DFT results

Within HSE06, the As_{O} defect (next to 1 Ni) in rhombohedral Ba3NiO4 [R-3c, No. 167] (1 in 16) is found to have an a of 7.940 Å, a lattice constant c of 17.03 Å, a mean dopant–nearest-neighbour distance of 2.124 Å and a relative change in volume per atom of 4.804 %.
tetragonal ScPd2In7(1 0 0) [I4/mmm, No. 139] (4.5 Å film) was studied in PBEsol, where its electron work function equals 4.27 eV.
Within r2SCAN+SOC, the Mg_{Zn} defect (site 3 of 3) in tetragonal Sc4AuZn3 [P4/mmm, No. 123] (1 in 12) is found to have an average DOS within approximately ±0.4 eV of the Fermi level of 0.667 states/eV per atom.
hexagonal Hf3PdNi2Al3(10-10) [P-62m, No. 189] (18.0 Å film) was studied in r2SCAN, where its electron work function equals 3.99 eV.
A film, in (110) orientation, of MgF2 (about 10 Å thick, with Br for the outermost F) was studied in HSE06, where its calculated minimum vertical band gap equals 2.368 eV.
Cd substituting for Ga in La2GaAl5 [Amm2] (1 in 4) was studied in PBEsol, where its average DOS within approximately ±0.4 eV of the Fermi level equals 0.390 states/eV per atom.
The (100) surface of NaFe2Sb2 [I4/mmm] (3.5 Å film) was studied in PBEsol (remark: doubtful), where its electron work function equals 4.23 eV.
The V_{Ga}^{0} defect in rhombohedral Sc4RuCu2Ga [R-3m, No. 166] (32-atom cell) was studied in r2SCAN, where its average DOS within approximately ±0.4 eV of the Fermi level equals 0.616 states/eV per atom.
Within WC, cubic Ba2TiNbO6 [Fm-3m, No. 225] is found to have an average DOS within approximately ±0.4 eV of the Fermi level of 0.219 states/eV per atom.
Within MACE-MPA-0 (machine-learned potential), the V_{Zn}^{0} defect (site 2 of 2) in trigonal MgCdZn6O8 [P3m1, No. 156] (32-atom cell, from the pure elements) is found to have a defect formation energy of 4.64 eV.
Within PBEsol+DMFT, BaCoS2O8 [C2/m] is found to have a largest paramagnetic-state d-shell local moment at long times of 2.874 μ_B and a highest instantaneous on-site magnetic moment of the d electrons of 2.897 μ_B.
Within r2SCAN+SOC, AuIn2Sn2Sb [R-3m] is found to have a ΔE_f of 0.00 eV/atom.
Within PBEsol, the V_{Pt}^{0} defect in tetragonal PtAg5 [P4/mmm, No. 123] (24-atom cell, Pt-rich) is found to have a defect formation energy of 0.95 eV.
Within PBEsol, rhombohedral RhAl3S6(11-20) [R-3, No. 148] (6.0 Å film) is found to have a VBM depth below vacuum of 6.10 eV.
Within r2SCAN, the (110) surface of Heusler ZrNi2Ga [Fm-3m] (10.7 Å film) is found to have an average DOS within approximately ±0.2 eV of the Fermi level of 0.617 states/eV per atom.
rhombohedral LaLuO3 [R-3, No. 148] was studied in PBEsol, where its ΔE_f equals -3.52 eV/atom.